Compound & Space group & Functional & Result \\
\hline
NbMoSi$_4$ & P4/mmm, No. 123 & HSE06 & elastic tensor component C$_{33}$ 484.9 GPa; elastic tensor component C$_{44}$ 215.3 GPa; polycrystalline Poisson's ratio ν (Hill average) 0.169; v$_L$ (polycrystal) 8.567 km/s; transverse sound velocity v$_t$ of the polycrystalline aggregate 5.409 km/s; Debye temperature derived from elastic moduli 737.7 K \\
ZrPbO4 & I-4m2 & PBEsol & elastic tensor component C$_{33}$ 192.0 GPa; elastic tensor component C$_{44}$ 8.78 GPa; polycrystalline Poisson's ratio ν (Hill average) 0.425 \\
Cu$_3$In$_3$SeS$_5$ & P31m, No. 157 & PBEsol & elastic tensor component C$_{33}$ 132.8 GPa; elastic tensor component C$_{44}$ 14.23 GPa; polycrystalline Poisson's ratio ν (Hill average) 0.368; v$_L$ (polycrystal) 4.397 km/s; transverse sound velocity v$_t$ of the polycrystalline aggregate 2.012 km/s; Debye temperature derived from elastic moduli 243.5 K \\
Ta$_4$RuCo & I422, No. 97 & HSE06 & elastic tensor component C$_{33}$ 401.9 GPa; elastic tensor component C$_{44}$ 61.50 GPa; polycrystalline Poisson's ratio ν (Hill average) 0.376; v$_L$ (polycrystal) 4.636 km/s; transverse sound velocity v$_t$ of the polycrystalline aggregate 2.069 km/s; Debye temperature derived from elastic moduli 275.1 K \\
RbTlO & R3m, No. 160 & HSE12s+SOC & elastic tensor component C$_{33}$ 57.45 GPa; elastic tensor component C$_{44}$ 11.09 GPa; polycrystalline Poisson's ratio ν (Hill average) 0.324; v$_L$ (polycrystal) 2.490 km/s; transverse sound velocity v$_t$ of the polycrystalline aggregate 1.271 km/s; Debye temperature derived from elastic moduli 147.1 K \\
SrPdSb & P6$_3$/mmc, No. 194 & PBEsol & elastic tensor component C$_{33}$ 64.07 GPa; elastic tensor component C$_{44}$ 24.82 GPa; free-carrier plasma energy averaged over all directions 4.466 eV; Drude plasma frequency for light polarized in the basal plane 5.332 eV; c-axis unscreened plasma energy 1.724 eV; ⟨ρλ⟩ (orientational average) 15.36 10⁻¹⁶ Ω m² \\
LiInO$_2$ (lithium indate) & R-3m, No. 166 & PBEsol+D3 & elastic tensor component C$_{33}$ 140.4 GPa; elastic tensor component C$_{44}$ 41.24 GPa; polycrystalline Poisson's ratio ν (Hill average) 0.274; v$_L$ (polycrystal) 5.460 km/s; transverse sound velocity v$_t$ of the polycrystalline aggregate 3.045 km/s; Debye temperature derived from elastic moduli 456.6 K \\
Ga$_3$AlN$_2$P$_2$ & R3m, No. 160 & PBEsol & elastic tensor component C$_{33}$ 254.8 GPa; elastic tensor component C$_{44}$ 52.40 GPa; polycrystalline Poisson's ratio ν (Hill average) 0.291; theoretical Vickers hardness (H$_v$, empirical model) 8.107 GPa; v$_L$ (polycrystal) 6.461 km/s; transverse sound velocity v$_t$ of the polycrystalline aggregate 3.506 km/s \\
Ti$_3$Ru$_2$Cu & P4/mmm, No. 123 & PBEsol & elastic tensor component C$_{33}$ 255.5 GPa; elastic tensor component C$_{44}$ 84.84 GPa; free-carrier plasma energy averaged over all directions 3.908 eV; Drude plasma frequency for light polarized in the basal plane 4.190 eV; c-axis unscreened plasma energy 3.273 eV; ⟨ρλ⟩ (orientational average) 12.11 10⁻¹⁶ Ω m² \\
Ca$_2$Ni$_3$Au & R-3m, No. 166 & PBEsol & elastic tensor component C$_{33}$ 181.8 GPa; elastic tensor component C$_{44}$ 45.17 GPa; polycrystalline Poisson's ratio ν (Hill average) 0.304; v$_L$ (polycrystal) 4.658 km/s; transverse sound velocity v$_t$ of the polycrystalline aggregate 2.473 km/s; Debye temperature derived from elastic moduli 325.7 K \\
MgRh$_2$O$_6$ & P-31m, No. 162 & PBEsol & elastic tensor component C$_{33}$ 138.9 GPa; elastic tensor component C$_{44}$ 74.52 GPa; polycrystalline Poisson's ratio ν (Hill average) 0.289; v$_L$ (polycrystal) 6.059 km/s; transverse sound velocity v$_t$ of the polycrystalline aggregate 3.298 km/s; Debye temperature derived from elastic moduli 499.3 K \\
TaMoS$_3$Te & P3m1, No. 156 & rVV10 & elastic tensor component C$_{33}$ 61.96 GPa; elastic tensor component C$_{44}$ 9.03 GPa; polycrystalline Poisson's ratio ν (Hill average) 0.280 \\